{"compound": "CdIn2GeN4", "space_group": "I-42m", "method": "the Wannier-Mott model (on r2SCAN's masses and permittivity)", "remark": "by the Wannier-Mott model", "first singlet exciton binding energy using G0W0 levels [eV]": 0.011}